Relaxed structures from a DFT study of these cases:
- C on Ga's site with added H near the interface of Al2O3 on GaN(0001)
- C on Ga's site near the interface of Al2O3 on GaN(0001)

They can include metastable forms and reference structures, such as a clean host or a free molecule. Learned potentials proposed many of the starting structures, and made any amorphous part.

A periodic cell (Al52CGa74H5N75O79, charge +4), relaxed in r2SCAN:
286
Lattice="11.4785 0 0 -0.4415 11.47 0 -0.3313 -0.3754 23.6772" pbc="T T T"
N 7.843 5.497 0.05
N 0.796 10.111 0.02
N 8.725 2.463 0.112
N 2.525 4.006 0.053
N 10.938 4.782 0.084
N 6.53 0.175 0.23
N 0.332 1.696 0.173
N 4.745 6.267 0.172
N 1.685 7.061 0.244
N 6.952 8.557 0.162
N 3.899 9.37 0.179
N 10.03 7.836 0.32
N 9.144 10.901 0.281
Ga 5.151 1.488 0.653
Ga 2.155 2.2 0.667
Ga 10.466 3.009 0.732
Ga 7.341 3.738 0.66
Ga 4.299 4.473 0.725
Ga 1.207 5.224 0.732
Ga 9.563 5.979 0.749
Ga 0.35 8.386 0.742
Ga 2.546 10.643 0.711
Ga 8.286 0.741 0.834
Ga 6.547 6.754 0.759
Ga 3.491 7.585 0.777
Ga 5.659 9.837 0.807
Ga 10.958 11.353 0.764
Ga 8.66 9.111 0.852
N 5.186 1.447 2.661
N 2.107 2.21 2.66
N 10.494 2.967 2.703
N 7.392 3.731 2.68
N 4.298 4.497 2.709
N 1.21 5.256 2.72
N 9.61 5.998 2.743
N 6.522 6.791 2.74
N 0.365 8.361 2.714
N 2.545 10.636 2.694
N 10.953 11.384 2.722
N 8.285 0.688 2.774
N 3.43 7.572 2.76
N 8.725 9.097 2.82
N 5.648 9.854 2.763
Ga 10.066 7.798 3.115
Ga 1.661 7.042 3.166
Ga 6.503 0.192 3.349
Ga 3.434 0.953 3.317
Ga 0.353 1.706 3.334
Ga 8.719 2.482 3.348
Ga 5.634 3.219 3.313
Ga 2.546 3.974 3.329
Ga 7.827 5.496 3.333
Ga 4.757 6.27 3.336
Ga 3.865 9.378 3.341
Ga 10.931 4.721 3.358
Ga 6.95 8.568 3.385
Ga 0.803 10.145 3.351
Ga 9.187 10.902 3.37
N 6.515 0.182 5.31
N 3.441 0.966 5.288
N 0.352 1.706 5.306
N 8.725 2.462 5.318
N 5.633 3.244 5.286
N 2.532 4.002 5.305
N 10.919 4.689 5.333
N 7.839 5.524 5.301
N 4.719 6.31 5.307
N 1.308 7.084 5.328
N 10.396 7.678 5.335
N 7 8.578 5.344
N 3.856 9.369 5.309
N 0.831 10.256 5.306
N 9.205 10.885 5.334
C 0.129 7.458 5.421
H 0.631 9.373 5.762
Ga 5.192 1.465 5.944
Ga 4.306 4.503 5.936
Ga 11.385 -0.034 6.012
Ga 8.273 0.692 5.96
Ga 2.11 2.192 5.974
Ga 10.485 2.905 5.989
Ga 7.385 3.72 5.952
Ga 9.561 5.831 6.036
Ga 6.529 6.793 5.962
Ga 3.549 7.642 6.019
Ga 8.665 9.218 6.042
Ga 5.642 9.887 5.959
Ga 2.589 10.688 5.99
Ga 1.162 5.072 6.069
N 8.296 0.654 7.911
N 5.178 1.444 7.889
N 2.097 2.199 7.932
N 10.516 2.942 7.947
N 7.418 3.733 7.897
N 4.31 4.505 7.87
N 9.599 6.006 7.93
N 6.532 6.804 7.894
N 3.405 7.562 7.901
N 8.766 9.076 7.926
N 5.626 9.867 7.9
N 2.537 10.633 7.925
N -0.073 -0.092 7.954
N 1.211 5.246 7.975
N 0.342 8.315 8.108
Ga 5.637 3.224 8.51
Ga 4.765 6.28 8.512
Ga 6.964 8.6 8.538
Ga 6.51 0.196 8.557
Ga 3.428 0.933 8.6
Ga 8.733 2.44 8.555
Ga 2.584 3.962 8.576
Ga 10.897 4.726 8.63
Ga 7.825 5.514 8.591
Ga 1.654 7.056 8.612
Ga 10.074 7.778 8.598
Ga 3.855 9.368 8.565
Ga 0.79 10.085 8.62
Ga 9.204 10.884 8.599
Ga 0.355 1.668 8.655
N 5.638 3.247 10.425
N 4.789 6.314 10.417
N 6.498 0.24 10.497
N 3.404 0.914 10.541
N 8.748 2.433 10.487
N 2.61 3.962 10.516
N 7.818 5.524 10.532
N 6.993 8.66 10.451
N 3.856 9.364 10.483
N 9.233 10.87 10.537
N 0.353 1.627 10.634
N 10.88 4.732 10.573
N 1.712 7.008 10.587
N 10.062 7.735 10.555
N 0.807 10.012 10.601
Ga 1.235 5.202 11.043
Ga 7.393 3.711 11.066
Ga 4.383 4.548 11.094
Ga 6.513 6.86 11.106
Ga 3.493 7.579 11.12
Ga 8.766 9.105 11.124
Ga 5.633 9.919 11.084
Ga 8.275 0.665 11.183
Ga 5.148 1.516 11.177
Ga 2.132 2.201 11.234
Ga 10.478 2.918 11.182
Ga 2.545 10.605 11.241
Ga 9.537 6.004 11.324
Ga 0.341 8.221 11.279
Ga -0.51 11.282 11.335
H 8.358 0.526 12.721
O 6.61 7.394 12.846
O 4.797 1.934 12.935
O 7.327 3.342 12.867
O 4.811 4.781 12.91
O 1.107 5.025 12.853
O 3.918 7.513 12.896
O 9.097 8.948 12.928
O 5.344 10.013 12.881
O 1.838 2.447 13.048
O 10.399 3.005 13.092
O -0.229 10.713 13.101
O 2.564 10.815 13.098
O 9.049 6.116 13.152
O 0.235 7.839 13.158
Al 8.161 7.662 13.706
Al 5.613 3.299 13.758
Al 0.514 3.596 13.819
Al 5.321 8.401 13.833
Al 8.727 2.916 13.912
Al 4.068 6.067 13.924
Al 0.864 6.381 13.964
Al 4.168 10.913 13.958
Al 10.59 9.183 14.117
Al 1.158 11.119 14.357
Al 2.85 2.386 14.531
O 8.666 1.314 14.713
O 2.468 6.185 14.746
O -0.26 5.227 14.846
Al 9.369 5.732 14.946
O 6.98 8.634 14.859
O 5.554 0.494 15.004
O 4.134 3.587 14.98
O 4.279 9.44 14.981
O 5.104 6.866 15.074
O 9.651 7.631 15.105
O 3.074 0.717 15.198
O 0.442 0.761 15.22
O 6.684 2.982 15.214
O 8.986 4.024 15.202
O 0.706 9.574 15.226
O 9.451 10.26 15.212
Al 10.163 0.52 15.385
O 1.382 3.133 15.356
Al 7.045 1.18 15.594
O 7.557 5.966 15.664
Al 7.969 9.659 15.949
Al 6.515 7.334 16.149
Al 7.458 4.242 16.289
Al 4.52 0.855 16.504
Al 2.479 6.532 16.481
O 7.272 11.118 16.563
Al 0.637 2.03 16.657
Al 4.322 3.972 16.713
Al -0.094 5.156 16.652
Al 4.105 9.192 16.674
O 10.318 1.562 16.803
O 0.761 6.675 16.774
O 2.653 8.233 16.851
Al 0.964 8.965 16.876
O 9.771 5.839 16.978
Al 9.601 7.618 17.046
O 7.965 8.294 17.095
O 6.158 1.465 17.204
O 3.803 2.374 17.26
O 5.902 4.546 17.338
O 3.188 5.213 17.409
O 5.346 8.076 17.365
O 10.737 8.915 17.435
O 0.114 3.661 17.53
O 3.997 10.779 17.474
O 8.486 3.852 17.783
Al 9.492 2.464 18.041
Al 7.128 0.372 18.083
O 1.52 1.432 18.141
O 1.536 9.826 18.453
Al 9.052 5.373 18.717
O 8.478 1.183 18.771
Al 3.265 2.313 18.941
O 9.679 7.209 19.019
Al 5.067 7.686 19.07
Al 10.278 9.349 19.102
Al 1.539 -0.031 19.177
Al 5.874 4.646 19.158
O 5.908 10.798 19.262
O -0.63 11.057 19.282
Al 0.312 3.477 19.382
O 2.147 3.682 19.411
Al 2.906 5.34 19.37
O 4.63 6.017 19.418
O 1.629 6.65 19.428
O 8.691 10.136 19.405
Al 4.098 10.662 19.369
O 10.543 2.224 19.474
O 10.671 4.953 19.54
O 3.743 8.821 19.457
O 3.39 0.604 19.602
O 4.81 3.27 19.648
Al 1.931 8.454 19.643
Al 9.864 0.523 19.688
O 7.503 5.22 19.705
Al -0.223 6.689 19.849
Al 7.112 9.69 19.872
O 6.494 8.095 19.952
O 0.089 8.528 20.092
O 1.575 -0.281 21.125
O 0.518 3.593 21.318
O 3.015 5.173 21.31
O 3.98 10.634 21.337
O 9.326 0.652 21.424
O 6.7 2.059 21.373
Al 5.215 2.943 21.498
O 2.024 8.639 21.474
Al 3.161 0.464 21.647
O 3.416 2.292 21.559
O 8.922 3.859 21.579
O 5.783 4.762 21.552
Al 7.573 5.134 21.619
O 10.785 6.347 21.595
O 8.007 6.916 21.749
Al 0.465 9.599 21.734
O 7.225 9.763 21.651
Al 2.228 3.645 21.809
Al 10.584 4.524 21.835
O 4.826 7.642 21.76
O 10.017 9.268 21.779
Al 8.329 2.136 21.89
Al 6.619 8.073 21.876
Al 4.466 5.9 21.969
Al 3.656 9.006 21.978
Al 9.608 7.538 22.147
Al 8.752 10.489 22.124
H -0.019 1.305 22.827
H 6.229 -0.228 22.884
H 1.368 6.706 22.898
N 3.088 0.52 23.644
N 5.256 2.865 23.668

A periodic cell (Al52CGa74H5N75O79, charge +4), relaxed in r2SCAN:
286
Lattice="11.4785 0 0 -0.4415 11.47 0 -0.3313 -0.3754 23.6772" pbc="T T T"
N 5.593 3.253 0.016
N 0.798 10.11 0.041
N 8.727 2.47 0.129
N 2.519 4.028 0.077
N 10.942 4.806 0.133
N 7.859 5.514 0.086
N 6.533 0.178 0.243
N 0.331 1.713 0.175
N 4.737 6.285 0.203
N 6.974 8.562 0.186
N 3.905 9.366 0.199
N 1.676 7.078 0.268
N 10.044 7.845 0.317
N 9.144 10.895 0.298
Ga 5.155 1.495 0.664
Ga 2.155 2.216 0.678
Ga 7.348 3.757 0.684
Ga 4.295 4.491 0.75
Ga 2.553 10.651 0.715
Ga 8.292 0.742 0.849
Ga 10.466 3.027 0.755
Ga 1.212 5.263 0.799
Ga 9.573 6.027 0.819
Ga 6.544 6.768 0.789
Ga 3.46 7.59 0.839
Ga 0.34 8.387 0.811
Ga 5.667 9.834 0.827
Ga 10.958 11.366 0.764
Ga 8.694 9.092 0.911
N 5.202 1.457 2.669
N 2.113 2.227 2.665
N 10.495 2.984 2.716
N 7.405 3.743 2.698
N 4.303 4.505 2.723
N 2.574 10.655 2.687
N 10.951 11.414 2.713
N 8.293 0.688 2.786
N 1.213 5.298 2.776
N 9.626 6.046 2.803
N 6.516 6.797 2.763
N 3.385 7.569 2.815
N 0.369 8.393 2.767
N 5.662 9.847 2.779
N 8.77 9.072 2.873
Ga 3.447 0.968 3.32
Ga 0.355 1.724 3.34
Ga 5.644 3.229 3.327
Ga 2.544 3.994 3.349
Ga 0.822 10.187 3.319
Ga 6.512 0.186 3.362
Ga 8.727 2.483 3.367
Ga 10.932 4.74 3.388
Ga 7.84 5.514 3.361
Ga 4.742 6.286 3.368
Ga 1.6 7.084 3.413
Ga 10.142 7.808 3.41
Ga 6.98 8.567 3.417
Ga 3.873 9.37 3.363
Ga 9.199 10.893 3.389
N 6.524 0.167 5.318
N 3.456 0.984 5.287
N 0.354 1.724 5.306
N 8.732 2.45 5.33
N 5.647 3.246 5.295
N 2.532 4.014 5.315
N 10.918 4.706 5.346
N 7.842 5.531 5.32
N 4.689 6.322 5.329
N 3.867 9.352 5.323
N 0.86 10.326 5.254
N 9.218 10.861 5.347
N 7.047 8.568 5.367
N 1.327 7.154 5.499
N 10.415 7.753 5.501
H 0.644 9.395 5.577
Ga 5.211 1.463 5.942
Ga 4.308 4.509 5.936
Ga 11.388 -0.023 5.979
Ga 8.29 0.66 5.96
Ga 2.112 2.21 5.97
Ga 10.489 2.929 5.99
Ga 7.404 3.727 5.957
Ga 1.171 5.159 6.032
Ga 9.591 5.917 6.009
Ga 6.504 6.799 5.962
Ga 3.371 7.61 5.992
Ga 8.824 9.096 6.02
Ga 5.667 9.851 5.956
Ga 2.618 10.692 5.953
C 0.187 7.685 6.178
N 0.27 8.002 7.514
N -0.077 -0.126 7.927
N 8.299 0.635 7.912
N 5.182 1.422 7.888
N 2.098 2.164 7.927
N 10.512 2.909 7.947
N 7.411 3.704 7.904
N 4.311 4.484 7.872
N 9.58 5.951 7.926
N 6.531 6.788 7.896
N 3.413 7.55 7.903
N 8.772 9.063 7.936
N 5.634 9.851 7.897
N 2.544 10.598 7.892
N 1.208 5.184 7.966
Ga 5.634 3.206 8.512
Ga 4.766 6.268 8.5
Ga 1.69 6.974 8.53
Ga 10.019 7.721 8.55
Ga 6.97 8.585 8.526
Ga 3.873 9.337 8.547
Ga 6.517 0.172 8.551
Ga 3.438 0.92 8.589
Ga 0.353 1.657 8.65
Ga 8.73 2.418 8.555
Ga 2.584 3.93 8.565
Ga 10.89 4.695 8.617
Ga 7.813 5.488 8.581
Ga 0.827 10.181 8.602
Ga 9.192 10.858 8.593
N 5.633 3.229 10.428
N 4.777 6.296 10.409
N 6.989 8.646 10.444
N 6.495 0.225 10.491
N 3.401 0.896 10.528
N 8.745 2.419 10.49
N 2.605 3.948 10.507
N 7.809 5.514 10.525
N 1.68 7.01 10.489
N 10.085 7.728 10.482
N 3.855 9.351 10.465
N 0.795 9.97 10.513
N 9.225 10.862 10.526
N 0.353 1.603 10.624
N 10.872 4.713 10.563
Ga 1.223 5.192 11.007
Ga 7.392 3.699 11.064
Ga 4.376 4.532 11.088
Ga 6.501 6.846 11.095
Ga 3.477 7.567 11.08
Ga 8.776 9.08 11.091
Ga 5.629 9.901 11.079
Ga 8.277 0.644 11.175
Ga 5.152 1.493 11.169
Ga 2.129 2.187 11.223
Ga 10.481 2.899 11.176
Ga 0.333 8.199 11.249
Ga 2.543 10.581 11.21
Ga 9.536 5.997 11.291
Ga -0.51 11.248 11.312
H 8.31 0.527 12.72
O 1.118 5.032 12.827
O 6.58 7.397 12.833
O 4.809 1.898 12.934
O 7.326 3.337 12.866
O 4.799 4.766 12.908
O 3.88 7.505 12.868
O 9.091 8.932 12.898
O 5.308 10.022 12.871
O 1.843 2.446 13.037
O 10.407 3.001 13.085
O 9.041 6.122 13.123
O 0.237 7.828 13.12
O -0.233 10.684 13.074
O 2.535 10.805 13.061
Al 8.14 7.666 13.679
Al 5.613 3.284 13.753
Al 0.522 3.601 13.804
Al 5.288 8.414 13.819
Al 8.734 2.914 13.903
Al 4.056 6.069 13.905
Al 0.867 6.38 13.944
Al 4.131 10.946 13.954
Al 10.572 9.176 14.087
Al 1.135 11.092 14.323
Al 2.846 2.369 14.524
O 8.678 1.313 14.705
O 2.461 6.179 14.744
O -0.257 5.228 14.828
O 6.968 8.643 14.841
Al 9.366 5.741 14.919
O 5.572 0.485 15.004
O 4.137 3.559 14.973
O 4.25 9.455 14.969
O 5.087 6.882 15.053
O 9.652 7.63 15.084
O 0.454 0.744 15.219
O 3.104 0.689 15.158
O 6.692 2.977 15.209
O 8.99 4.03 15.187
O 0.699 9.555 15.209
O 9.446 10.253 15.195
O 1.382 3.121 15.347
Al 10.171 0.507 15.378
Al 7.059 1.177 15.592
O 7.545 5.967 15.635
Al 7.965 9.659 15.934
Al 6.508 7.339 16.126
Al 7.465 4.245 16.274
Al 4.537 0.849 16.501
Al 2.467 6.522 16.482
Al -0.111 5.143 16.643
O 7.284 11.12 16.565
Al 0.634 2.018 16.651
Al 4.322 3.964 16.702
Al 4.093 9.191 16.665
O 10.321 1.541 16.804
O 0.754 6.649 16.791
O 2.642 8.228 16.846
Al 0.961 8.978 16.87
O 9.757 5.844 16.961
Al 9.603 7.624 17.028
O 7.963 8.29 17.074
O 6.166 1.464 17.203
O 3.805 2.363 17.252
O 5.904 4.544 17.321
O 3.192 5.204 17.403
O 5.342 8.078 17.352
O 10.737 8.919 17.43
O 0.094 3.643 17.519
O 3.997 10.778 17.474
O 8.49 3.852 17.773
Al 9.509 2.468 18.037
Al 7.139 0.374 18.085
O 1.531 1.424 18.135
O 1.537 9.829 18.455
Al 9.051 5.38 18.705
O 8.483 1.194 18.776
Al 3.239 2.307 18.922
O 9.676 7.221 19.011
Al 5.875 4.653 19.137
Al 5.071 7.692 19.061
Al 10.271 9.342 19.103
Al 1.534 -0.035 19.184
O 5.909 10.807 19.267
O -0.634 11.055 19.288
Al 0.302 3.495 19.387
O 2.138 3.685 19.406
Al 2.914 5.339 19.371
O 4.637 6.021 19.406
O 1.638 6.65 19.434
O 8.686 10.139 19.407
Al 4.098 10.663 19.371
O 10.551 2.226 19.481
O 10.677 4.968 19.501
O 3.745 8.823 19.456
O 3.392 0.611 19.614
O 4.806 3.285 19.643
Al 1.932 8.454 19.648
Al 9.863 0.525 19.696
O 7.503 5.214 19.705
Al -0.223 6.689 19.841
Al 7.108 9.695 19.881
O 6.491 8.101 19.956
O 0.09 8.527 20.094
O 1.576 -0.279 21.133
O 0.513 3.622 21.331
O 3.028 5.174 21.316
O 3.978 10.634 21.346
O 9.317 0.654 21.435
O 6.693 2.082 21.395
Al 5.205 2.967 21.48
O 2.026 8.642 21.482
Al 3.163 0.472 21.647
O 3.415 2.309 21.575
O 8.931 3.87 21.602
O 5.784 4.775 21.582
Al 7.576 5.143 21.621
O 10.779 6.343 21.589
Al 0.466 9.597 21.748
O 7.223 9.767 21.66
Al 2.223 3.663 21.83
O 8.008 6.92 21.754
O 4.832 7.648 21.779
O 10.02 9.275 21.784
Al 8.33 2.146 21.903
Al 10.587 4.538 21.894
Al 6.624 8.077 21.89
Al 4.464 5.911 21.999
Al 3.657 9.007 21.995
Al 8.75 10.488 22.139
Al 9.615 7.542 22.154
H -0.02 1.331 22.829
H 6.229 -0.229 22.897
H 1.353 6.728 22.923
N 3.092 0.533 23.648

A periodic cell (Al52CGa74H5N75O79, charge +2), relaxed in r2SCAN:
286
Lattice="11.4785 0 0 -0.4415 11.47 0 -0.3313 -0.3754 23.6772" pbc="T T T"
N 8.745 2.453 0.121
N 2.538 3.984 0.064
N 10.952 4.78 0.133
N 7.882 5.494 0.065
N 0.8 10.075 0.056
N 6.543 0.165 0.242
N 0.338 1.668 0.214
N 4.77 6.249 0.167
N 1.702 7.042 0.248
N 6.978 8.551 0.174
N 3.909 9.363 0.199
N 10.056 7.828 0.314
N 9.162 10.883 0.312
Ga 5.16 1.475 0.672
Ga 2.166 2.18 0.689
Ga 7.362 3.736 0.675
Ga 4.322 4.452 0.734
Ga 8.3 0.731 0.849
Ga 10.478 3 0.766
Ga 1.238 5.213 0.769
Ga 9.591 6.007 0.82
Ga 6.571 6.741 0.769
Ga 3.509 7.559 0.791
Ga 0.363 8.336 0.812
Ga 5.676 9.822 0.824
Ga 2.541 10.61 0.756
Ga 10.975 11.317 0.816
Ga 8.697 9.077 0.903
N 5.172 1.426 2.678
N 2.114 2.171 2.672
N 10.508 2.964 2.73
N 7.409 3.739 2.692
N 4.32 4.473 2.708
N 1.248 5.216 2.715
N 6.558 6.782 2.738
N 3.48 7.541 2.732
N 8.281 0.696 2.784
N 9.651 6.051 2.814
N 0.403 8.28 2.769
N 5.654 9.847 2.772
N 2.504 10.58 2.766
N 10.961 11.339 2.789
N 8.755 9.081 2.856
Ga 3.42 0.905 3.345
Ga 0.36 1.685 3.349
Ga 5.65 3.203 3.325
Ga 2.57 3.938 3.338
Ga 4.797 6.247 3.336
Ga 1.736 6.978 3.307
Ga 6.501 0.181 3.363
Ga 8.728 2.488 3.367
Ga 10.965 4.74 3.372
Ga 7.868 5.507 3.366
Ga 10.13 7.841 3.404
Ga 6.964 8.559 3.396
Ga 3.875 9.333 3.356
Ga 0.758 10.034 3.424
Ga 9.162 10.898 3.4
N 1.841 6.861 5.247
N 6.492 0.179 5.317
N 3.367 0.848 5.316
N 0.34 1.675 5.319
N 8.736 2.49 5.329
N 5.655 3.207 5.295
N 2.568 3.917 5.307
N 10.965 4.763 5.336
N 7.927 5.57 5.329
N 4.818 6.258 5.3
N 6.974 8.589 5.348
N 3.843 9.328 5.318
N 9.135 10.925 5.353
N 10.339 8.04 5.511
N 0.557 9.818 5.517
H 1.152 7.524 5.567
Ga 5.154 1.43 5.947
Ga 4.331 4.477 5.917
Ga 3.517 7.529 5.928
Ga 11.285 -0.022 6.037
Ga 8.236 0.726 5.973
Ga 2.101 2.162 5.983
Ga 10.495 2.973 5.982
Ga 7.417 3.764 5.954
Ga 1.26 5.165 5.968
Ga 9.687 6.047 6.01
Ga 6.561 6.793 5.959
Ga 8.671 9.191 6.016
Ga 5.615 9.878 5.959
Ga 2.513 10.544 6.016
C -0.114 8.755 6.184
N 0.14 8.506 7.526
N 8.256 0.697 7.92
N 5.144 1.461 7.889
N 2.07 2.209 7.936
N 10.496 2.978 7.937
N 7.396 3.761 7.9
N 4.296 4.521 7.86
N 1.19 5.27 7.927
N 9.594 6.042 7.924
N 6.523 6.832 7.897
N 3.408 7.591 7.868
N 8.703 9.134 7.934
N 5.596 9.897 7.9
N 2.502 10.632 7.929
N 11.351 -0.047 7.958
Ga 5.618 3.241 8.509
Ga 2.569 3.977 8.546
Ga 4.762 6.296 8.494
Ga 1.726 7.001 8.526
Ga 9.985 7.816 8.545
Ga 6.924 8.634 8.539
Ga 6.478 0.221 8.569
Ga 3.404 0.949 8.592
Ga 8.713 2.475 8.556
Ga 10.881 4.76 8.596
Ga 7.815 5.54 8.572
Ga 3.844 9.376 8.552
Ga 0.752 10.15 8.572
Ga 9.143 10.921 8.613
Ga 0.322 1.709 8.651
N 5.611 3.264 10.431
N 4.754 6.333 10.405
N 6.458 0.268 10.507
N 3.374 0.934 10.532
N 8.723 2.469 10.485
N 2.581 3.994 10.49
N 7.794 5.554 10.521
N 1.658 7.059 10.472
N 10.058 7.783 10.479
N 6.958 8.684 10.455
N 3.83 9.387 10.471
N 0.764 10.017 10.514
N 9.185 10.908 10.538
N 0.322 1.649 10.625
N 10.855 4.76 10.55
Ga 1.202 5.231 10.994
Ga 7.373 3.736 11.06
Ga 4.36 4.568 11.079
Ga 6.484 6.884 11.085
Ga 3.469 7.606 11.08
Ga 8.745 9.128 11.093
Ga 5.605 9.945 11.085
Ga 8.246 0.693 11.199
Ga 5.117 1.535 11.184
Ga 2.103 2.226 11.198
Ga 10.455 2.943 11.165
Ga 0.309 8.254 11.238
Ga 2.508 10.617 11.195
Ga 9.518 6.042 11.272
Ga -0.536 11.282 11.299
H 8.273 0.619 12.728
O 1.11 5.055 12.817
O 6.559 7.408 12.837
O 7.306 3.369 12.871
O 4.778 4.797 12.906
O 3.852 7.523 12.874
O 9.069 8.952 12.903
O 5.289 10.033 12.883
O 4.74 1.963 12.955
O 1.833 2.47 13.018
O 10.397 3.025 13.082
O 9.029 6.146 13.118
O 0.222 7.847 13.114
O -0.254 10.697 13.07
O 2.522 10.822 13.06
Al 8.121 7.68 13.669
Al 5.603 3.322 13.757
Al 0.525 3.608 13.794
Al 5.27 8.426 13.817
Al 8.722 2.918 13.896
Al 4.032 6.085 13.91
Al 0.85 6.397 13.935
Al 4.114 10.951 13.968
Al 10.556 9.195 14.076
Al 1.122 11.108 14.302
Al 2.884 2.382 14.473
O 8.673 1.342 14.747
O -0.266 5.241 14.824
O 2.437 6.199 14.752
O 6.958 8.649 14.847
Al 9.353 5.753 14.909
O 5.569 0.489 15.008
O 4.133 3.603 14.985
O 4.229 9.455 14.977
O 5.072 6.893 15.055
O 9.65 7.639 15.086
O 3.104 0.706 15.154
O 0.446 0.76 15.195
O 6.672 2.99 15.22
O 8.979 4.043 15.177
O 0.697 9.578 15.209
O 9.44 10.262 15.201
O 1.399 3.124 15.329
Al 10.164 0.517 15.379
Al 7.05 1.187 15.597
O 7.53 5.969 15.635
Al 7.961 9.661 15.938
Al 6.499 7.341 16.124
Al 7.463 4.245 16.28
Al 4.536 0.852 16.502
Al 2.445 6.515 16.497
Al 0.654 2.01 16.634
Al -0.131 5.125 16.638
O 7.275 11.115 16.57
Al 4.334 3.97 16.717
Al 4.082 9.184 16.67
O 10.344 1.514 16.821
O 0.745 6.608 16.835
O 2.62 8.227 16.847
Al 0.964 9.025 16.873
O 9.741 5.843 16.952
Al 9.608 7.626 17.026
O 7.964 8.288 17.075
O 6.168 1.462 17.213
O 3.817 2.367 17.262
O 5.915 4.541 17.352
O 3.208 5.216 17.412
O 5.336 8.072 17.355
O 10.745 8.923 17.429
O 0.088 3.621 17.502
O 3.997 10.774 17.473
O 8.506 3.838 17.766
Al 9.529 2.458 18.034
Al 7.146 0.373 18.089
O 1.533 1.409 18.12
O 1.545 9.835 18.459
Al 9.062 5.372 18.698
O 8.499 1.184 18.772
Al 3.284 2.308 18.948
O 9.691 7.223 19.003
Al 5.077 7.685 19.067
Al 10.279 9.329 19.11
Al 1.544 -0.029 19.189
Al 5.891 4.636 19.18
O 5.915 10.801 19.267
O -0.621 11.042 19.301
Al 0.317 3.487 19.376
O 2.149 3.674 19.387
Al 2.926 5.328 19.378
O 4.649 6.015 19.425
O 1.659 6.644 19.447
O 3.749 8.818 19.442
O 8.693 10.13 19.391
Al 4.103 10.658 19.372
O 10.565 2.218 19.484
O 10.701 4.968 19.46
O 3.393 0.597 19.607
Al 1.941 8.449 19.649
Al 9.876 0.516 19.695
O 4.813 3.266 19.662
O 7.531 5.21 19.705
Al -0.208 6.677 19.831
Al 7.12 9.695 19.885
O 6.499 8.102 19.955
O 0.104 8.514 20.09
O 1.582 -0.29 21.145
O 0.532 3.622 21.318
O 3.045 5.146 21.309
O 3.986 10.623 21.34
O 9.344 0.636 21.433
O 6.736 2.064 21.351
Al 5.245 2.926 21.533
O 5.814 4.757 21.547
O 2.037 8.639 21.48
O 3.422 2.274 21.568
O 8.958 3.853 21.588
Al 7.605 5.128 21.637
O 10.783 6.321 21.575
Al 3.167 0.449 21.674
O 8.021 6.916 21.745
O 7.247 9.761 21.66
Al 2.242 3.634 21.836
O 4.837 7.641 21.768
O 10.034 9.261 21.779
Al 0.476 9.586 21.764
Al 8.349 2.129 21.903
Al 10.604 4.517 21.913
Al 6.636 8.071 21.896
Al 4.49 5.889 21.975
Al 3.665 9.001 22.008
Al 9.628 7.526 22.156
Al 8.773 10.479 22.157
H 6.244 -0.237 22.897
H -0.025 1.257 22.869
H 1.369 6.697 22.904
N 3.094 0.491 23.669
N 5.275 2.85 23.663
